Simulation summary

We ran r²SCAN-D4/SMD//B3LYP-D4 on the aqueous Ti(OH)3-OTi(OH)3 + HF + H3O⁺ reaction (Ti–O cleavage, TiO2 cluster model) (3 further explicit waters, etchant at 1 mol/L, its parts already together, a path on which the metal first binds the new group) (remark: this method missed its lab check; rough, as its top isn't a saddle; the metal has fewer neighbors than in many solids, so may react far more easily than its film; the metal may hold too few waters; ωB97M-V's barriers on metals are below measured ones; forms with a further bridge, which can be much lower, were left out) and found that its Gibbs free energy barrier at 25 °C (largest rise from the reactants or any preceding minimum) is 65.6 kJ mol⁻¹ and its log₁₀(k_TST/s⁻¹) per bond (25 °C, [preassociated etchant] = 1 M) is 1.3.
We ran TASK on r²SCAN+rVV10 geometries on a shorted capacitor of polar (Pca21) Hf0.5Zr0.5O2 (001) between W(110) electrodes (8 cation planes thick, ordered alloy, bcc W strained to fit the film, abrupt single-domain model, polarization counted from cubic fluorite, with Mo in place of the metal of the electrode's first plane at its top interface, polarized toward the top interface) (remark: the same calculation in HSE06 missed its lab check) and found that its Schottky barrier for electrons ΦBn (P away from the contact) is 1.83 eV, its conduction-band offset from the electrode Fermi level (P toward the interface) is 1.92 eV, its EF − EV at the interface that the polarisation points away from is 3.53 eV and its hole SBH at the interface on the head side of the polarization vector is 3.43 eV.
We ran LAK on r²SCAN+rVV10 geometries on the 2H polytype of MoS2 (P63/mmc) with tellurium replacing 6.25% of the sulfur (2.3×10²¹ dopant atoms per cm³) (bulk layered crystal, periodic array of neutral dopants, at the undoped r2SCAN+rVV10 lattice, no spin-orbit coupling) (remark: not checked against measurements) and found that its doped-to-undoped conduction band velocity ratio at the filling level for one electron per dopant, corrected for supercell band folding is 1.1, its unfolded CB spectral weight at EF assuming 1 e⁻ per dopant is 89 %, its Te character of the CB (at EF for 1 e⁻ per dopant) is 3.3 % and its site-projected conduction-band weight (replaced atom, before doping, at the level reached with one electron per dopant) is 1.8 %.
We ran rev-vdW-DF2//r²SCAN+rVV10 on the removal of one surface atom as H2O(g) on hydroxylated tetragonal SrTiO3(001) surface with SrO termination in reconstructed form, carrying OH that bridge two Sr and lattice OH, after 1.7 HCl per nm² have adsorbed (1.21 nm² cell) (remark: not checked against measurements; a rebuilt layer, which a real surface needn't reach; an upper bound) and found that its E_rem, lowest value among the sites found, any ligands sourced from the surface is 0.89 eV.
We ran ωB97M-V/C-PCM//B3LYP-D4 on the aqueous oxidation of the Si-H bond of Si(OH)3-H by H2O2 with HF (3 further explicit waters, etchant at 1 mol/L, its parts already together, an alternative to the lowest path found, multistep oxidation) (remark: this method missed its lab check; a structure keeps a stray imaginary mode; probably too high, as this functional overestimates saddles with a long O-O bond) and found that its Gibbs free energy barrier at 25 °C (largest rise from the reactants or any preceding minimum) is 118.3 kJ mol⁻¹.
When the band of the umbrella of CH3 bonded to C (2 modes per cell) at the reacting site after the step Si-H* + Hf(MeCp)2Me(OMe) → Si-Hf(MeCp)2(OMe)* + CH4 on H-passivated Si(100)-2×1 surface made up of H–Si–Si–H dimers (1.2 nm² cell) is calculated with rev-vdW-DF2 (remark: not checked against measurements; the product may have lower forms), the IR band intensity per simulation cell (electric field along the surface normal) is 0.9 km/mol.
We ran DFT-PBEsol on the band of the N-C stretch of CH3 bonded to N (mixed with the N-C stretch of CH2 bonded to two Mo and N; one mode per cell) at the reacting site after the step NMe2* → MeN=CH2* + H* (earlier: NMe2 is adsorbed alone) on bare Mo(110) (1.1 nm² cell) (remark: not checked against measurements; the product may have lower forms) and found that its IR band intensity per simulation cell (electric field along the surface normal) is 6.6 km/mol.
We ran HISS on a single N2 molecule in an interstitial position in amorphous 1:5 In-Zn oxide (Fermi level at the conduction band minimum, against N2 gas) (remark: a learned potential made the glass; not checked against measurements; without dispersion) and found that its standard deviation among sites neighboring voids of the formation energy of the defect with charge 0 is 0.56 eV.
When BaZrO3 (Pm-3m, no. 221) (cubic perovskite structure, in tension along [100], other stresses relaxed) is calculated with DFT (r2SCAN) (remark: past the first instability in r2SCAN), the strain perpendicular to both the pulling direction and [010] at 5% axial extension is -1.0 %, the strain perpendicular to both the pulling direction and [010] at 7.5% axial extension is -1.4 %, the strain perpendicular to both the pulling direction and [010] at 10% axial extension is -1.8 %, the strain perpendicular to both the pulling direction and [010] at 12.5% axial extension is -2.1 %, the strain perpendicular to both the pulling direction and [010] at 15% axial extension is -2.4 % and the strain perpendicular to both the pulling direction and [010] at 17.5% axial extension is -2.7 %.
We ran DFT (r2SCAN) on a Ga atom (bonded to 4 O; 3.36 Å from the defect) at an O vacancy (charge +2; the missing O was bonded to 1 In and 2 Ga; nearest metals Ga at 2.4 Å, In at 2.5 Å, Ga at 3.4 Å, In at 3.4 Å and Ga at 3.4 Å) in amorphous In-Ga-Zn oxide (In:Ga:Zn = 2:3:1) (remark: such values missed their lab check; a learned potential made the glass; includes a lasting rearrangement of the glass) and found that its C_Q(⁷¹Ga) is 15.8 MHz and its η (EFG) is 0.08.
When W at an interstitial site in GaAs (charge +1, spin 1/2, about C3v symmetry, nucleus: Ga with 4 As at 2.44 to 2.48 Å, 4.68 Å from the atom with the most spin, mean of 6 alike) is calculated with PBEsol on HSE06 geometries (remark: the isotropic part lacks core polarization), the gallium-69 contact hyperfine constant is -10.7 MHz and the axial hyperfine coupling constant b of ⁶⁹Ga (with A∥ = a + 2b) is -0.38 MHz.
When an N dangling bond (backed by three Al) near the interface of Al2O3 on Al0.25Ga0.75N(0001) (1.1 Å into the Al0.25Ga0.75N from interface 2, the N face, (000-1), of Al0.25Ga0.75N against Al2O3, total charge 0, reaction: N• + H2 → N-H + H) is calculated with RPBE (remark: one path at one site in one model; not checked against measurements), the reaction energy for infinitely separated reactants and products is 0.01 eV.
When a hydroxyl's O at interstitial H (charge -1; with two electrons trapped on metals) in amorphous InGaZnO4 (cooled at 3 K/ps) is calculated with HSE06 ΔSCF on r²SCAN geometries (remark: a learned potential made the glass; some sites may ionize in a larger cell; some sites aren't minima in HSE06; most sites include a lasting rearrangement of the glass; most sites are probably less stable than at charge +1), the 1σ spread of the O 1s core-level binding-energy shift over 33 sites is 0.57 eV.
We ran ωB97X-D3(BJ) on the gas-phase addition RuOF4 + HI → Ru(OH)F4I (remark: spin-contaminated) and found that its entropy of reaction at 298 K and 1 bar is -111.5 J/(mol K) and its ΔZPE_rxn is 11.5 kJ mol⁻¹.
When (Li, Hf)-codoped AlN in the rocksalt structure (12.5% and 25% of cation sites, respectively) (stress-free, one quasi-random Al30Hf12Li6N48 cell) is calculated with r²SCAN+rVV10, the mean net Bader charge of Al is 2.52 e, the mean net Bader charge of Li is 0.88 e, the mean net Bader charge of Hf is 2.39 e and the mean net Bader charge of N is -2.29 e.
When Ga substituting for Al at the Σ9 (221)[1-10] symmetric tilt grain boundary in fcc Al (one Ga atom per 0.48 nm² of boundary, pulled along its normal at 0 K with the lateral lattice held, 80-site bicrystal 5.6 Å across at its narrowest with boundaries 14 Å apart, strain counted from the clean bicrystal's length, tension positive) is calculated with DFT-PBEsol (remark: a rearranged structure's, as it has already given way in part), the normal stress at 21% elongation is 8.5 GPa, the normal stress at 24% elongation is 7.7 GPa, the normal stress at 27% elongation is 8.6 GPa, the normal stress at 30% elongation is 9.6 GPa and the normal stress at 30.75% elongation is 9.7 GPa.
We ran transition-state theory on PBEsol with r²SCAN+rVV10's prefactor on a Sn adatom on Ru(0001) (remark: the same calculation in r2SCAN+rVV10 missed its lab check on barriers; only a scale, as the barrier is under 3 kT) and found that its single-path hopping rate in the most favourable direction at 250 °C is 1.6e+11 s⁻¹ and its single-path hopping rate in the most favourable direction at 400 °C is 2.7e+11 s⁻¹.
When the reaction CH2C(O)CHC(CH2)O* → CH2C(O)CHC(CH)O* + H* on Ir(100) is calculated with optB88-vdW//rev-vdW-DF2 (remark: the same calculation in rev-vdW-DF2 missed its lab check), the energy barrier for the surface reaction from the adsorbed initial state is 0.70 eV.
We ran CCSD(T)//ωB97X-D3(BJ) on gaseous WCl5(SH) (name: pentachloro(sulfanyl)tungsten) (remark: not checked against measurements) and found that its vertical IP is 10.04 eV, its ionization energy (adiabatic) is 9.21 eV, its vertical electron affinity EA_v is 3.71 eV, its adiabatic electron affinity EA_ad is 4.06 eV and its VDE (anion) is 4.21 eV.
We ran PBEsol with a finer k-mesh on r²SCAN+rVV10 geometries on a polar Pca2_1 ZrO2(001) slab between the Ti faces of two TiC(111) electrodes shorted together (8 cation planes thick, rock-salt TiC strained to fit the film, abrupt single-domain model, polarization counted from cubic fluorite) (remark: the same calculation in r2SCAN+rVV10 missed its lab check; includes any change in the interface's bonding) and found that its ΔΦB for electrons (P away from electrode − P toward electrode) is 0.11 eV.
We ran r²SCAN+rVV10 on the removal of one surface atom as TiCl4(g) on rearranged form of bare C54-TiSi2(001), after adsorbing 7.7 Cl per nm² (1.57 nm² cell) (remark: not checked against measurements; a rebuilt layer, which a real surface needn't reach; an upper bound) and found that its E_rem, lowest value among the sites found, any ligands sourced from the surface is 1.62 eV.
When [Hg(C5H7O2)(H2O)3]⁺(aq) (roughly seesaw, singlet, ligand bound by 1 C; ligand, in any protonation state: acetylacetonate) is calculated with B3LYP-D4/C-PCM with no outer waters, the distance between mercury and the coordinating carbon of the ligand is 2.142 Å, the minimum Hg–O(H2O) bond distance is 2.215 Å and the greatest mercury–oxygen bond length to an aqua ligand is 2.653 Å.
We ran DFT (r2SCAN) on a vacancy on the Al sublattice complexed with O-site N in alpha-Al2O3 (R-3c, no. 167) (charge -1, C1 symmetry, atom: the defect's N, with 1 O and 2 Al as neighbours) and found that its on-site force constant along the stiffest axis (all other atoms fixed) is 26.4 eV/Å², its on-site force constant along the intermediate principal axis (all other atoms fixed) is 20.8 eV/Å² and its lowest eigenvalue of the single-atom Hessian (all other atoms frozen) is 10.0 eV/Å².
When Y in place of Hf at the 180° domain wall on (010) in polar orthorhombic (Pca21) HfO2 (with the tetragonal pattern kept and the polar layers in register, at -2% biaxial strain across the polar axis, charge -1, defect at (0, 0, 0) of the non-polar parent's cell, one defect per 52 Å² of wall, wall moving with oxygen staying in its cation tetrahedron) is calculated with r²SCAN+rVV10 (remark: not checked against measurements), the pristine-wall migration barrier for the same area of wall is 0.163 eV.